Compound & Symmetry & Theory & Remark & Result \\
\hline
HfNi$_{2}$Cu & P4/mmm & MACE-MPA-0 (machine-learned potential) & - & C$_{44}$ 64.85 GPa; Hill-averaged Poisson ratio 0.335; longitudinal wave velocity of the polycrystalline aggregate 4.596 km s⁻¹; transverse sound velocity v$_{t}$ of the polycrystalline aggregate 2.289 km s⁻¹; Debye temperature from elastic wave velocities 318.7 K \\
AgCd2GaS4 & I-42m & MACE-MPA-0 (machine-learned potential) & - & C$_{44}$ 25.18 GPa; Hill-averaged Poisson ratio 0.355; longitudinal wave velocity of the polycrystalline aggregate 4.050 km s⁻¹; transverse sound velocity v$_{t}$ of the polycrystalline aggregate 1.918 km s⁻¹; Debye temperature from elastic wave velocities 221.9 K \\
CoIn$_{2}$ & I4/mcm & PBEsol & - & C$_{44}$ 43.08 GPa; Hill-averaged Poisson ratio 0.166; longitudinal wave velocity of the polycrystalline aggregate 3.631 km s⁻¹; transverse sound velocity v$_{t}$ of the polycrystalline aggregate 2.299 km s⁻¹; Debye temperature from elastic wave velocities 286.0 K \\
AlB2 & P6/mmm & LDA & doubtful & C$_{44}$ 63.00 GPa \\
Sc$_{3}$Ni$_{2}$Zn & P4/mmm & r2SCAN & - & C$_{44}$ 49.17 GPa; Hill-averaged Poisson ratio 0.298; longitudinal wave velocity of the polycrystalline aggregate 5.611 km s⁻¹; transverse sound velocity v$_{t}$ of the polycrystalline aggregate 3.011 km s⁻¹; Debye temperature from elastic wave velocities 393.3 K \\
SrHgAsI & R$\bar{3}$m & optB88-vdW & - & C$_{44}$ 6.64 GPa; Hill-averaged Poisson ratio 0.303 \\
ZrTi$_{2}$Pt$_{3}$Si$_{3}$ & P3m1 & PET-OMat-S (machine-learned potential) & - & C$_{44}$ 62.90 GPa; Hill-averaged Poisson ratio 0.309; longitudinal wave velocity of the polycrystalline aggregate 5.293 km s⁻¹; transverse sound velocity v$_{t}$ of the polycrystalline aggregate 2.781 km s⁻¹; Debye temperature from elastic wave velocities 354.8 K \\
SrCu$_{2}$ & P6/mmm & SevenNet-0 (machine-learned potential) & - & C$_{44}$ 18.27 GPa; Hill-averaged Poisson ratio 0.356; longitudinal wave velocity of the polycrystalline aggregate 3.574 km s⁻¹; transverse sound velocity v$_{t}$ of the polycrystalline aggregate 1.689 km s⁻¹; Debye temperature from elastic wave velocities 200.7 K \\